We ran HSE06 (partly with r2SCAN force constants) + T-matrix and Boltzmann transport on an interstitial Pt atom in zinc-blende GaAs (neutral, 1e20 defects/cm³, 300 K, relaxation-time approximation) (remark: the same calculation in r2SCAN missed its lab check; rough, as an atom is too loosely held to be harmonic) and found that its phonon frequency (below which 50% of the heat is carried) is 2.0 THz and its phonon mean free path (below which 50% of the heat is carried) is 63 nm.

When Al on the Zr site neighboring Ta on the Hf site in ordered Hf0.5Zr0.5O2 (space group Pc, no. 7) (polar orthorhombic phase, Hf and Zr in alternate (001) planes, charge +1, spin 1/2, about C1 symmetry, nucleus: Zr with 7 O at 2.04 to 2.30 Å, 3.67 Å from the atom with the most spin) is calculated with PBEsol on HSE06 geometries (remark: not checked against measurements; a lower, rearranged state exists; the sign means little, as η is near 1), the quadrupole coupling eQVzz/h of ⁹¹Zr is -18.5 MHz.

We ran ωB97M-V//ωB97X-D3(BJ) on gaseous BMe2(SMe2) (name: (dimethyl sulfide)dimethylboron) (remark: not checked against measurements) and found that its adiabatic electron affinity (the anion is in loosely held pieces) is 1.15 eV.

When an O atom (bonded to 3 Ga and 1 Zn; 3.27 Å from the defect) at an O vacancy with one H 2.0 Å away (charge -1; as H on metal; the missing O was bonded to 2 Ga and 2 Zn; the metals nearest to the vacant site are Ga at 1.5 Å, Zn at 1.6 Å, Ga at 2.0 Å, Zn at 2.7 Å and Zn at 2.8 Å) in amorphous gallium-zinc oxide (2:1 Ga:Zn) is calculated with r²SCAN (remark: such values missed their lab check; a learned potential made the glass; metals trap two of the electrons), the quadrupole coupling C_Q of ¹⁷O is -1.55 MHz and the field-gradient asymmetry η is 0.79.

When the reaction Si-C + HBr → Si-Br + H-C of one molecule with one Si-C bond in Si40C44H60 model of a-SiC:H at 42 at% H (at one 1.89 Å bond picked for a low product, with the attacked Si bonded to 4 C, and the leaving C to 1 H and 3 Si at angles of 84°, 113° and 116° to the bond) is calculated with r2SCAN+rVV10 (remark: the glass is a bond-switching model), the theoretical gap of the cell at Γ (before the molecule comes) is 3.16 eV, the theoretical gap of the cell at Γ (with the molecule beside it, before it reacts) is 3.13 eV, the theoretical gap of the cell at Γ (at the transition state) is 3.09 eV and the theoretical gap of the cell at Γ (in the product) is 3.21 eV.

We ran r²SCAN on Si on the In site neighboring Si on the In site in cubic In2O3 (charge +2, C1 symmetry, local vibrational mode: the 6th highest of 8 found about its light atoms) (remark: its lab check passed, but had no case like this; further local modes may be missing) and found that its harmonic wavenumber is 743 cm-1, its harmonic wavenumber (³⁰Si in place of ²⁸Si at both of the defect's Si) is 732 cm-1 and its harmonic wavenumber (¹⁸O in place of ¹⁶O at an O 1.70 Å from the defect's Si) is 734 cm-1.

We ran harmonic transition-state theory on rev-vdW-DF2 on the reaction HCl* → Cl* + H* on Si-terminated CoSi2(111) precovered with 5.4 N per nm² (1.12 nm² cell) (remark: this method missed its lab check on clean surfaces' barriers; the surface itself rearranges; the layer rearranges into a lower form than its reference; an adsorbed state may be short-lived; only a state on top of the layer, and a chemisorbed one may have been missed; counts from the reactant's rearranged layer; may include a further rebuilding of the surface; the layer is metastable) and found that its log10 of the forward rate constant in s⁻¹ (200 °C) is 11.1, its log10 of the forward rate constant in s⁻¹ (300 °C) is 11.2 and its log10 of the forward rate constant in s⁻¹ (400 °C) is 11.4.

When an O atom (bonded to 1 In and 2 Ga; 3.27 Å from the defect) at an O vacancy (charge +2; the missing O was bonded to 2 In and 1 Ga; nearest metals In at 2.1 Å, In at 2.7 Å, Ga at 3.0 Å, Ga at 3.0 Å and Ga at 3.2 Å) in amorphous In-Ga oxide (In:Ga = 1:1) is calculated with r²SCAN (remark: not checked against measurements; a learned potential made the glass; includes a lasting rearrangement of the glass; without the cell's charged background, about 0.2 eV higher per unit of positive charge; with the core hole its sign may differ), the initial-state O 1s binding-energy shift (relative to its element's mean in the defect-free film) is 0.42 eV and the initial-state O 1s binding-energy shift (relative to the same atom without the defect) is -0.11 eV.

When a free-standing (100) nanofilm (thickness 1.75 nm) of CoSi (space group P213, no. 198) (32 atomic layers, both faces Co/Si-terminated and cut 0.87 Å above the next Co/Si layer, with 5.2 F atoms/nm² adsorbed in an ordered layer on the top face) is calculated with RPBE on rescaled r2SCAN geometries (remark: functionals differ widely on its moments), the density of states at the Fermi level (per atom of the conductor) is 0.445 states/(eV atom).

When an O vacancy near the interface of a-Al2O3 on ML WSe2 (2.5 Å into the amorphous Al2O3 from interface 2, at a site bonded to 3 Al, Fermi level at the VBM of monolayer WSe2, against O2 molecules) is calculated with HISS (remark: one site in one model; not converged with the cell's size; a lower structure may be missing; not checked against measurements), the formation energy (charge +2) is 5.30 eV.

We ran HSE06 on r2SCAN geometries on an O atom (neighbours Ga at 1.86 Å (which has 4 O), Ga at 1.92 Å (3 O), Ga at 1.92 Å (5 O); 3.08 Å from the defect) at an O vacancy holding one H (charge -1; as H on metal; the missing O was bonded to 3 Ga; nearest metals Ga at 1.5 Å, Ga at 1.8 Å, Ga at 2.2 Å, Ga at 3.3 Å and Ga at 3.4 Å) in Ga2O3 with an amorphous structure (remark: such values missed their lab check; a learned potential made the glass; metals trap two of the electrons) and found that its quadrupole coupling C_Q of ¹⁷O is 5.24 MHz and its field-gradient asymmetry η is 0.49.

When the elementary step *CH3CH(CH3)OH → *CH3CH(CH3)O + *H on Rh(111) in the presence of 1.9 adsorbed MeCp per nm² (1.57 nm² cell) is calculated with rev-vdW-DF2 (remark: this method missed its lab check on clean surfaces' barriers), the activation barrier from the adsorbed reactant is 0.61 eV.

We ran DLPNO-CCSD(T)/CBS//B3LYP-D4 plus ωB97M-V/SMD solvation on the Si-O bond-breaking step in wet etching of SiO2 (modeled by the Si(OH)2F-OSi(OH)3 cluster) by liquid water (no further explicit waters, etchant at 1 mol/L, associative path) (remark: this method missed its lab check) and found that its Gibbs energy of the reactant complex relative to the separated reactants (25 °C) is 5.2 kJ/mol, its Gibbs energy of the first transition state relative to the separated reactants (Si-O forms, 25 °C) is 47.3 kJ/mol, its Gibbs energy of the intermediate relative to the separated reactants (adduct, 25 °C) is 43.5 kJ/mol, its Gibbs energy of the second transition state relative to the separated reactants (Si-O breaks and H transfer, 25 °C) is 135.1 kJ/mol and its Gibbs energy of the product complex relative to the separated reactants (25 °C) is 33.3 kJ/mol.

When Ge on the Al site neighboring a N monovacancy in wurtzite AlN (charge +1, spin 1/2, about Cs symmetry, nucleus: Al with 4 N at 1.88 to 1.90 Å, 6.17 Å from the atom with the most spin, mean of 2 alike) is calculated with HSE06 (remark: the isotropic part lacks core polarization), the isotropic ²⁷Al hyperfine coupling a is 11.2 MHz and the axial ²⁷Al hyperfine coupling b (A∥ = a + 2b) is 1.31 MHz.

We ran r²SCAN on a free-standing 3.03 nm thick (10-10) film of WC (space group P-6m2) (24 atomic layers, unlike faces with the top one C-terminated, 300 K, current along [1-210]) (remark: not checked against measurements; magnetic here, unlike the bulk, perhaps spuriously; functionals differ widely on its moments; another spin state competes) and found that its ballistic conductance per width is 16.0 G₀/nm, its ballistic conductance per cross-sectional area is 0.410 ×10¹⁵ S/m², its ratio to the bulk's ballistic conductance per area is 1.55, its ratio to the bulk's conductivity (at the same constant relaxation time) is 1.69 and its share of the ballistic conductance in the majority spin channel is 49 %.

We ran LAK on r2SCAN geometries on an O atom (bonded to 2 In and 2 Zn at 1.98 to 2.39 Å) in amorphous indium-zinc oxide (1:1 In:Zn) (defect-free, quenched sample 6) (remark: such values missed their lab check; a learned potential made the glass) and found that its quadrupole coupling C_Q of ¹⁷O is -1.74 MHz.

We ran HSE06 ΔSCF on r2SCAN geometries on an O atom (neighbours Ga at 1.85 Å (which has 4 O), Ga at 1.90 Å (4 O), Zn at 1.94 Å (4 O); 2.88 Å from the defect) at an O vacancy (charge +2; the missing O was bonded to 1 Ga and 3 Zn; nearest metals Zn at 2.1 Å, Ga at 2.3 Å, Zn at 2.5 Å, Zn at 2.7 Å and Zn at 2.9 Å) in amorphous gallium-zinc oxide (1:2 Ga:Zn) (remark: not checked against measurements; a learned potential made the glass; includes a lasting rearrangement of the glass; without the cell's charged background, about 0.2 eV higher per unit of positive charge) and found that its core-level O 1s binding-energy shift (relative to its element's mean in the defect-free film) is 0.88 eV.

When a W atom (bonded to 1 H at 1.85 Å, 2 O at 2.14 to 2.18 Å and 6 W at 2.70 to 3.29 Å; bonded to the added H; in the electrode's outer plane) at interstitial H (1.2 Å outside the electrode's outer plane) in a stack of amorphous HfO2 between W(110) electrodes with 6.2 more O per nm² is calculated with PBEsol ΔSCF on r2SCAN geometries (remark: atoms' shifts narrowly missed their lab check; one small model of the interface; the stack has a lower, rebuilt form), the core-level W 4f binding-energy shift (relative to the same atom without the defect) is 0.09 eV, the initial-state part of the W 4f shift (relative to the same atom without the defect) is 0.04 eV and the final-state (screening) part of the W 4f shift (relative to the same atom without the defect) is 0.05 eV.

When Ge on the Zr site neighboring the O self-interstitial in m-ZrO2 (charge +1, spin 1/2, about C1 symmetry, nucleus: O with 1 O at 1.32 Å and 2 Zr at 2.21 to 2.84 Å, part of the defect and with the most spin) is calculated with r2SCAN on HSE06 geometries (remark: the sign means little, as η is near 1), the quadrupole coupling eQVzz/h of ¹⁷O is -14.7 MHz.

When Hf(NH2)CpCl2 adsorbed on Hf/N-terminated HfN(100) is calculated with RPBE//rev-vdW-DF2 (remark: the same calculation in rev-vdW-DF2 missed its lab check), the formation energy (against Hf(s), CH4(g), HCl(g), NH3(g) and H2(g)) is 0.53 eV.

When the reaction InMe2* → InMe* + Me* (further dissociation; following InMe3 → InMe2* + Me*; the grafted In is bonded to two O of the surface) on m-HfO2(-111) surface, adsorbate-free (1.31 nm² cell) is calculated with r2SCAN+rVV10 (remark: not checked against measurements), the activation barrier is 1.10 eV and the reverse barrier is 0.02 eV.

We ran r²SCAN on Be on the B site neighboring Si on the As site in cubic BAs (charge 0) (remark: such values missed their lab check, which had only other elements; one k-point can split like atoms by about 0.3 eV) and found that its initial-state B 1s binding-energy shift from the perfect crystal (mean over 2 atoms 2.5 Å from the defect's centre) is -0.57 eV, its initial-state B 1s binding-energy shift from the perfect crystal (one atom 2.6 Å from the defect's centre) is -0.65 eV, its initial-state B 1s binding-energy shift from the perfect crystal (mean over 2 atoms 3.6 Å from the defect's centre) is -0.17 eV, its initial-state B 1s binding-energy shift from the perfect crystal (one atom 4.3 Å from the defect's centre, the lower in value of 2 sorts there) is -0.01 eV and its initial-state B 1s binding-energy shift from the perfect crystal (mean over 2 atoms 4.3 Å from the defect's centre, the higher in value of 2 sorts there) is 0.05 eV.

When the reaction Cl(g) → Cl(surface) on ZrN (100) surface, bare before adsorption, with 2.4 × 10¹⁴ Cl atoms/cm² adsorbed (0.84 nm² cell) is calculated with r2SCAN+rVV10 (remark: not checked against measurements), the mean reaction energy (from zero up to this coverage) is -4.75 eV.

When an O atom (bonded to 2 In and 2 Zn; 3.13 Å from the defect) at an O vacancy (charge 0; the missing O was bonded to 1 Ga and 3 Zn; nearest metals Ga at 1.6 Å, Zn at 1.7 Å, Zn at 1.9 Å, Zn at 2.4 Å and Zn at 3.4 Å) in non-crystalline In–Ga–Zn oxide with [In]:[Ga]:[Zn] = 2:1:3 is calculated with LAK on r2SCAN geometries (remark: such values missed their lab check; a learned potential made the glass), the quadrupole coupling C_Q of ¹⁷O is -2.25 MHz.